First-principles data

Calculations on the (11-20) surface of rhombohedral Ta2NbWC3 in R3m (6.2 Å thick) with DFT-PBEsol yield a density of electronic states g(E) within roughly 0.2 eV on either side of the Fermi level of 0.605 states/eV per atom. Calculations on a Cu(Ni) center in rhombohedral Ir4Ni in R-3m (1 in every 7 substituted) with DFT-HSE06 yield an energy of substitution of 0.02 eV. Calculations on orthorhombic Zr5Si3 in Fmmm with HSEsol yield a density of electronic states g(E) within roughly 0.4 eV on either side of the Fermi level of 0.677 states/eV per atom. With MACE-MPA-0 (machine-learned potential), we obtain for the (0001) surface of Ta2Mo5 in R-3m (12.8 Å film) a surface energy per unit area of 3.10 J/m^2. With DFT-HSE06, we obtain for a Cd(Si) center in trigonal InSiTe3 in P-31m (1 in every 6 substituted) a theoretical widest gap in the density of states around EF of 0.267 eV and a theoretical highest occupied to lowest unoccupied eigenvalue gap of 0.000 eV. Calculations on the (010) surface of orthorhombic K2BC3N3 in Fdd2 (6.6 Å thick) with r2SCAN+rVV10 yield an ionization potential (IP) of 3.92 eV. With MS1, we obtain for the (110) surface of tetragonal Ta4Rh in I4/m (10.1 Å thick) a WF of 3.96 eV. With DFT-r2SCAN, we obtain for tetragonal Sc2HfIn3 in P4/mmm a theoretical band gap of 0.00 eV. With SevenNet-0 (machine-learned potential), we obtain for a Ni(Pt) center in cubic Nb6PtAg in Pm-3 (1 in every 4 substituted) an energy of substitution of 1.57 eV. With DFT-r2SCAN, we obtain for tetragonal Zr4RhGa in I422 a density of electronic states g(E) within roughly 0.2 eV on either side of the Fermi level of 0.777 states/eV per atom. Calculations on the (100) surface of tetragonal HfNb2N in P4/nmm (6.5 Å thick) with DFT-PBEsol yield a density of electronic states g(E) within roughly 0.2 eV on either side of the Fermi level of 0.912 states/eV per atom. With DFT-PBEsol, we obtain for tetragonal Sc2AgGa2 in P4/mbm an E_form of -0.57 eV atom⁻¹.